DFT results

monoclinic Zn2ScAl3O8 (space group Cm, No. 8); DFT (PBE); density: 4.326 g/cm³; mean distance to the nearest neighbour: 1.915 Å; lattice constant a: 17.08 Å; lattice constant b: 3.166 Å; lattice constant c: 5.496 Å; β of the conventional cell: 96.36 °